First-principles data

According to PET-OMat-S (machine-learned potential), a Cu atom occupying a Mn lattice site in MgMnSeTe (space group Pm, monoclinic) (1 in 8) has a ΔE_sub of 0.0 eV. At the DFT-LDA level, a (110) slab of OZn (space group F-43m, cubic) (6.4 Å film) shows a surface energy of 1.2 J/m2. At the PBE+D3(BJ) level, a neutral interstitial F atom in delafossite AgInO2 (28-atom cell) (remark: doubtful: the moment doesn't fit the electron count, so bands are partly filled on this k-mesh) shows a net μ_spin per cell of 0.880 μB and a largest on-site spin moment of 0.112 μB. According to PET-OMat-S (machine-learned potential), a (001) slab of ordered Sc0.8In0.2N (space group I4/m, tetragonal) (6.8 Å film) has a surface energy of 1.0 J/m2.